DFT results

crystal & space group & case & functional & remark & result \\
\hline
MgGaAlSe$_4$ & I-4 & temperature: 300, mass of: Se, mass: 32.1 & Boltzmann equation in r2SCAN+rVV10, with Se's mass set to 32.1 & - & r2SCAN Boltzmann-transport lattice thermal conductivity κ$_{lat}$ at 300 K, averaged over x, y and z, with the mass of one element artificially changed 9.00 W/mK; largest principal value of the r2SCAN BTE lattice thermal conductivity tensor at 300 K with the mass of one element artificially altered 11.05 W/mK; smallest principal component of the lattice thermal conductivity tensor at 300 K from the Boltzmann transport equation with r²SCAN and a modified mass for one element 7.97 W/mK; r2SCAN-BTE phonon thermal conductivity anisotropy factor (highest/lowest direction) at 300 K after changing the atomic mass of one element 1.39; r2SCAN BTE isotope-pure κ$_{ph}$ at T = 300 K, averaged over directions, with one element assigned a different mass 9.21 W/mK; average phonon linewidth-to-frequency ratio at 300 K from the r2SCAN Boltzmann transport equation with the mass of one element modified 0.80 % \\
chalcopyrite CuAlS$_2$ & - & temperature: 300, mass of: Al, mass: 150.0 & Boltzmann equation in r2SCAN, with Al's mass set to 150 & - & r2SCAN Boltzmann-transport lattice thermal conductivity κ$_{lat}$ at 300 K, averaged over x, y and z, with the mass of one element artificially changed 13.13 W/mK; largest principal value of the r2SCAN BTE lattice thermal conductivity tensor at 300 K with the mass of one element artificially altered 14.07 W/mK; smallest principal component of the lattice thermal conductivity tensor at 300 K from the Boltzmann transport equation with r²SCAN and a modified mass for one element 12.66 W/mK; r2SCAN-BTE phonon thermal conductivity anisotropy factor (highest/lowest direction) at 300 K after changing the atomic mass of one element 1.11; r2SCAN BTE isotope-pure κ$_{ph}$ at T = 300 K, averaged over directions, with one element assigned a different mass 13.19 W/mK; average phonon linewidth-to-frequency ratio at 300 K from the r2SCAN Boltzmann transport equation with the mass of one element modified 1.10 % \\
Mg3ZnTe4 & P-43m & temperature: 300, mass of: Mg, mass: 127.6 & Boltzmann equation in r2SCAN, with Mg's mass set to 127.6 & - & r2SCAN Boltzmann-transport lattice thermal conductivity κ$_{lat}$ at 300 K, averaged over x, y and z, with the mass of one element artificially changed 6.75 W/mK; largest principal value of the r2SCAN BTE lattice thermal conductivity tensor at 300 K with the mass of one element artificially altered 6.75 W/mK; smallest principal component of the lattice thermal conductivity tensor at 300 K from the Boltzmann transport equation with r²SCAN and a modified mass for one element 6.75 W/mK; r2SCAN-BTE phonon thermal conductivity anisotropy factor (highest/lowest direction) at 300 K after changing the atomic mass of one element 1.00; r2SCAN BTE isotope-pure κ$_{ph}$ at T = 300 K, averaged over directions, with one element assigned a different mass 7.00 W/mK; average phonon linewidth-to-frequency ratio at 300 K from the r2SCAN Boltzmann transport equation with the mass of one element modified 1.14 % \\
Ag$_2$CdGeS$_4$ & Pmn2$_1$ & temperature: 300, mass of: Ag, mass: 6.9 & Boltzmann equation in r2SCAN, with Ag's mass set to 6.9 & - & r2SCAN Boltzmann-transport lattice thermal conductivity κ$_{lat}$ at 300 K, averaged over x, y and z, with the mass of one element artificially changed 1.63 W/mK; largest principal value of the r2SCAN BTE lattice thermal conductivity tensor at 300 K with the mass of one element artificially altered 1.95 W/mK; smallest principal component of the lattice thermal conductivity tensor at 300 K from the Boltzmann transport equation with r²SCAN and a modified mass for one element 1.19 W/mK; r2SCAN-BTE phonon thermal conductivity anisotropy factor (highest/lowest direction) at 300 K after changing the atomic mass of one element 1.63; r2SCAN BTE isotope-pure κ$_{ph}$ at T = 300 K, averaged over directions, with one element assigned a different mass 1.64 W/mK; average phonon linewidth-to-frequency ratio at 300 K from the r2SCAN Boltzmann transport equation with the mass of one element modified 6.21 % \\
chalcopyrite MgSiAs2 & I-42d & temperature: 300, mass of: Si, mass: 118.7 & Boltzmann equation in r2SCAN, with Si's mass set to 118.7 & - & r2SCAN Boltzmann-transport lattice thermal conductivity κ$_{lat}$ at 300 K, averaged over x, y and z, with the mass of one element artificially changed 14.98 W/mK; largest principal value of the r2SCAN BTE lattice thermal conductivity tensor at 300 K with the mass of one element artificially altered 15.87 W/mK; smallest principal component of the lattice thermal conductivity tensor at 300 K from the Boltzmann transport equation with r²SCAN and a modified mass for one element 14.53 W/mK; r2SCAN-BTE phonon thermal conductivity anisotropy factor (highest/lowest direction) at 300 K after changing the atomic mass of one element 1.09; r2SCAN BTE isotope-pure κ$_{ph}$ at T = 300 K, averaged over directions, with one element assigned a different mass 15.21 W/mK; average phonon linewidth-to-frequency ratio at 300 K from the r2SCAN Boltzmann transport equation with the mass of one element modified 0.60 % \\
AuSbSe & Pca2$_1$ & temperature: 300, mass of: Sb, mass: 74.9 & Boltzmann equation in r2SCAN+D4, with Sb's mass set to 74.9 & - & r2SCAN Boltzmann-transport lattice thermal conductivity κ$_{lat}$ at 300 K, averaged over x, y and z, with the mass of one element artificially changed 3.66 W/mK; largest principal value of the r2SCAN BTE lattice thermal conductivity tensor at 300 K with the mass of one element artificially altered 5.49 W/mK; smallest principal component of the lattice thermal conductivity tensor at 300 K from the Boltzmann transport equation with r²SCAN and a modified mass for one element 0.65 W/mK; r2SCAN-BTE phonon thermal conductivity anisotropy factor (highest/lowest direction) at 300 K after changing the atomic mass of one element 8.48; r2SCAN BTE isotope-pure κ$_{ph}$ at T = 300 K, averaged over directions, with one element assigned a different mass 3.70 W/mK; average phonon linewidth-to-frequency ratio at 300 K from the r2SCAN Boltzmann transport equation with the mass of one element modified 1.10 % \\
TiW$_2$O$_8$ & C2/c & temperature: 300, mass of: Ti, mass: 91.2 & Boltzmann equation in r2SCAN, with Ti's mass set to 91.2 & - & r2SCAN Boltzmann-transport lattice thermal conductivity κ$_{lat}$ at 300 K, averaged over x, y and z, with the mass of one element artificially changed 2.45 W/mK; largest principal value of the r2SCAN BTE lattice thermal conductivity tensor at 300 K with the mass of one element artificially altered 2.58 W/mK; smallest principal component of the lattice thermal conductivity tensor at 300 K from the Boltzmann transport equation with r²SCAN and a modified mass for one element 2.24 W/mK; r2SCAN-BTE phonon thermal conductivity anisotropy factor (highest/lowest direction) at 300 K after changing the atomic mass of one element 1.16; r2SCAN BTE isotope-pure κ$_{ph}$ at T = 300 K, averaged over directions, with one element assigned a different mass 2.45 W/mK; average phonon linewidth-to-frequency ratio at 300 K from the r2SCAN Boltzmann transport equation with the mass of one element modified 3.25 % \\
Li2InAlSe4 & I-4 & temperature: 300, mass of: Li, mass: 107.9 & Boltzmann equation in r2SCAN+rVV10, with Li's mass set to 107.9 & - & r2SCAN Boltzmann-transport lattice thermal conductivity κ$_{lat}$ at 300 K, averaged over x, y and z, with the mass of one element artificially changed 3.55 W/mK; largest principal value of the r2SCAN BTE lattice thermal conductivity tensor at 300 K with the mass of one element artificially altered 4.15 W/mK; smallest principal component of the lattice thermal conductivity tensor at 300 K from the Boltzmann transport equation with r²SCAN and a modified mass for one element 3.26 W/mK; r2SCAN-BTE phonon thermal conductivity anisotropy factor (highest/lowest direction) at 300 K after changing the atomic mass of one element 1.27; r2SCAN BTE isotope-pure κ$_{ph}$ at T = 300 K, averaged over directions, with one element assigned a different mass 3.65 W/mK; average phonon linewidth-to-frequency ratio at 300 K from the r2SCAN Boltzmann transport equation with the mass of one element modified 1.70 % \\
Hg3CdTe4 & P-43m & temperature: 300, mass of: Hg, mass: 112.4 & Boltzmann equation in r2SCAN, with Hg's mass set to 112.4 & without scattering by electrons & r2SCAN Boltzmann-transport lattice thermal conductivity κ$_{lat}$ at 300 K, averaged over x, y and z, with the mass of one element artificially changed 1.12 W/mK; largest principal value of the r2SCAN BTE lattice thermal conductivity tensor at 300 K with the mass of one element artificially altered 1.12 W/mK; smallest principal component of the lattice thermal conductivity tensor at 300 K from the Boltzmann transport equation with r²SCAN and a modified mass for one element 1.12 W/mK; r2SCAN-BTE phonon thermal conductivity anisotropy factor (highest/lowest direction) at 300 K after changing the atomic mass of one element 1.00; r2SCAN BTE isotope-pure κ$_{ph}$ at T = 300 K, averaged over directions, with one element assigned a different mass 1.12 W/mK; a-axis lattice thermal conductivity κ$_{lat}$ at 300 K with mass substitution on one element (r2SCAN, phonon BTE) 1.12 W/mK \\
LaLu3S6 & P21/m & temperature: 300, mass of: Lu, mass: 138.9 & Boltzmann equation in r2SCAN, with Lu's mass set to 138.9 & - & r2SCAN Boltzmann-transport lattice thermal conductivity κ$_{lat}$ at 300 K, averaged over x, y and z, with the mass of one element artificially changed 3.57 W/mK; largest principal value of the r2SCAN BTE lattice thermal conductivity tensor at 300 K with the mass of one element artificially altered 4.54 W/mK; smallest principal component of the lattice thermal conductivity tensor at 300 K from the Boltzmann transport equation with r²SCAN and a modified mass for one element 2.56 W/mK; r2SCAN-BTE phonon thermal conductivity anisotropy factor (highest/lowest direction) at 300 K after changing the atomic mass of one element 1.77; r2SCAN BTE isotope-pure κ$_{ph}$ at T = 300 K, averaged over directions, with one element assigned a different mass 3.57 W/mK; average phonon linewidth-to-frequency ratio at 300 K from the r2SCAN Boltzmann transport equation with the mass of one element modified 1.64 % \\
Y2RaF8 & #12 & temperature: 300, mass of: Ra, mass: 137.3 & Boltzmann equation in r2SCAN, with Ra's mass set to 137.3 & - & r2SCAN Boltzmann-transport lattice thermal conductivity κ$_{lat}$ at 300 K, averaged over x, y and z, with the mass of one element artificially changed 3.23 W/mK; largest principal value of the r2SCAN BTE lattice thermal conductivity tensor at 300 K with the mass of one element artificially altered 3.76 W/mK; smallest principal component of the lattice thermal conductivity tensor at 300 K from the Boltzmann transport equation with r²SCAN and a modified mass for one element 2.91 W/mK; r2SCAN-BTE phonon thermal conductivity anisotropy factor (highest/lowest direction) at 300 K after changing the atomic mass of one element 1.29; r2SCAN BTE isotope-pure κ$_{ph}$ at T = 300 K, averaged over directions, with one element assigned a different mass 3.23 W/mK; average phonon linewidth-to-frequency ratio at 300 K from the r2SCAN Boltzmann transport equation with the mass of one element modified 3.10 % \\
MgZn$_2$Te$_3$ & Cc & temperature: 300, mass of: Mg, mass: 65.4 & Boltzmann equation in r2SCAN, with Mg's mass set to 65.4 & - & r2SCAN Boltzmann-transport lattice thermal conductivity κ$_{lat}$ at 300 K, averaged over x, y and z, with the mass of one element artificially changed 10.72 W/mK; largest principal value of the r2SCAN BTE lattice thermal conductivity tensor at 300 K with the mass of one element artificially altered 11.41 W/mK; smallest principal component of the lattice thermal conductivity tensor at 300 K from the Boltzmann transport equation with r²SCAN and a modified mass for one element 10.37 W/mK; r2SCAN-BTE phonon thermal conductivity anisotropy factor (highest/lowest direction) at 300 K after changing the atomic mass of one element 1.10; r2SCAN BTE isotope-pure κ$_{ph}$ at T = 300 K, averaged over directions, with one element assigned a different mass 10.98 W/mK; average phonon linewidth-to-frequency ratio at 300 K from the r2SCAN Boltzmann transport equation with the mass of one element modified 1.05 % \\
LN-type ZnSnO$_3$ & - & temperature: 300, mass of: Zn, mass: 24.3 & Boltzmann equation in r2SCAN, with Zn's mass set to 24.3 & - & r2SCAN Boltzmann-transport lattice thermal conductivity κ$_{lat}$ at 300 K, averaged over x, y and z, with the mass of one element artificially changed 9.67 W/mK; largest principal value of the r2SCAN BTE lattice thermal conductivity tensor at 300 K with the mass of one element artificially altered 10.46 W/mK; smallest principal component of the lattice thermal conductivity tensor at 300 K from the Boltzmann transport equation with r²SCAN and a modified mass for one element 9.27 W/mK; r2SCAN-BTE phonon thermal conductivity anisotropy factor (highest/lowest direction) at 300 K after changing the atomic mass of one element 1.13; r2SCAN BTE isotope-pure κ$_{ph}$ at T = 300 K, averaged over directions, with one element assigned a different mass 9.78 W/mK; average phonon linewidth-to-frequency ratio at 300 K from the r2SCAN Boltzmann transport equation with the mass of one element modified 1.87 % \\
Li$_2$SiSe$_3$ & Cc & temperature: 300, mass of: Li, mass: 63.5 & Boltzmann equation in r2SCAN+rVV10, with Li's mass set to 63.5 & - & r2SCAN Boltzmann-transport lattice thermal conductivity κ$_{lat}$ at 300 K, averaged over x, y and z, with the mass of one element artificially changed 1.73 W/mK; largest principal value of the r2SCAN BTE lattice thermal conductivity tensor at 300 K with the mass of one element artificially altered 2.05 W/mK; smallest principal component of the lattice thermal conductivity tensor at 300 K from the Boltzmann transport equation with r²SCAN and a modified mass for one element 1.46 W/mK; r2SCAN-BTE phonon thermal conductivity anisotropy factor (highest/lowest direction) at 300 K after changing the atomic mass of one element 1.40; r2SCAN BTE isotope-pure κ$_{ph}$ at T = 300 K, averaged over directions, with one element assigned a different mass 1.77 W/mK; average phonon linewidth-to-frequency ratio at 300 K from the r2SCAN Boltzmann transport equation with the mass of one element modified 2.60 % \\
BeCdSi$_2$P$_4$ & I-4 & temperature: 300, mass of: Be, mass: 24.3 & Boltzmann equation in r2SCAN, with Be's mass set to 24.3 & - & r2SCAN Boltzmann-transport lattice thermal conductivity κ$_{lat}$ at 300 K, averaged over x, y and z, with the mass of one element artificially changed 19.69 W/mK; largest principal value of the r2SCAN BTE lattice thermal conductivity tensor at 300 K with the mass of one element artificially altered 20.07 W/mK; smallest principal component of the lattice thermal conductivity tensor at 300 K from the Boltzmann transport equation with r²SCAN and a modified mass for one element 18.92 W/mK; r2SCAN-BTE phonon thermal conductivity anisotropy factor (highest/lowest direction) at 300 K after changing the atomic mass of one element 1.06; r2SCAN BTE isotope-pure κ$_{ph}$ at T = 300 K, averaged over directions, with one element assigned a different mass 20.26 W/mK; average phonon linewidth-to-frequency ratio at 300 K from the r2SCAN Boltzmann transport equation with the mass of one element modified 0.54 % \\
CaFeOSe & Pnma & temperature: 300, mass of: O, mass: 64.0 & Boltzmann equation in r2SCAN, with O's mass set to 64 & without scattering by spins & r2SCAN Boltzmann-transport lattice thermal conductivity κ$_{lat}$ at 300 K, averaged over x, y and z, with the mass of one element artificially changed 4.25 W/mK; largest principal value of the r2SCAN BTE lattice thermal conductivity tensor at 300 K with the mass of one element artificially altered 4.88 W/mK; smallest principal component of the lattice thermal conductivity tensor at 300 K from the Boltzmann transport equation with r²SCAN and a modified mass for one element 3.56 W/mK; r2SCAN-BTE phonon thermal conductivity anisotropy factor (highest/lowest direction) at 300 K after changing the atomic mass of one element 1.37; r2SCAN BTE isotope-pure κ$_{ph}$ at T = 300 K, averaged over directions, with one element assigned a different mass 4.28 W/mK; a-axis lattice thermal conductivity κ$_{lat}$ at 300 K with mass substitution on one element (r2SCAN, phonon BTE) 4.31 W/mK \\